DFT results

VSi2 (P6222), O at a vacancy trap on the V sublattice by r2SCAN+rVV10 on rescaled r2SCAN geometries (remark: not checked against measurements) => base-10 logarithm of the number of vacancies per host atom needed to bind half of the oxygen atoms at 100 °C -25.9, base-10 logarithm of the number of vacancies per host atom needed to bind half of the oxygen atoms at 400 °C -14.6, base-10 logarithm of the number of vacancies per host atom needed to bind half of the oxygen atoms at 800 °C -9.3
NiSi2 (Fm-3m), O trapped at a vacancy of Si by RPBE on rescaled r2SCAN geometries (remark: not checked against measurements) => base-10 logarithm of the number of vacancies per host atom needed to bind half of the oxygen atoms at 100 °C -6.6, base-10 logarithm of the number of vacancies per host atom needed to bind half of the oxygen atoms at 400 °C -3.9, base-10 logarithm of the number of vacancies per host atom needed to bind half of the oxygen atoms at 800 °C -2.7
RuTi (Pm-3m), O trapped at a vacancy of Ti by PBEsol on rescaled r2SCAN geometries (remark: not checked against measurements) => base-10 logarithm of the number of vacancies per host atom needed to bind half of the oxygen atoms at 100 °C -18.5, base-10 logarithm of the number of vacancies per host atom needed to bind half of the oxygen atoms at 400 °C -10.7, base-10 logarithm of the number of vacancies per host atom needed to bind half of the oxygen atoms at 800 °C -7.1
Mo2C (Pbcn), O at a vacancy trap on the Mo sublattice by r2SCAN+rVV10 on rescaled r2SCAN geometries (remark: not checked against measurements; the lowest interstitial has a host atom off its site, which may take a high barrier to reach; in the undisturbed crystal it would dissolve less, bind to vacancies more strongly and perhaps move faster; a lower form may have been missed) => base-10 logarithm of the number of vacancies per host atom needed to bind half of the oxygen atoms at 100 °C -17.0, base-10 logarithm of the number of vacancies per host atom needed to bind half of the oxygen atoms at 400 °C -9.5, base-10 logarithm of the number of vacancies per host atom needed to bind half of the oxygen atoms at 800 °C -6.0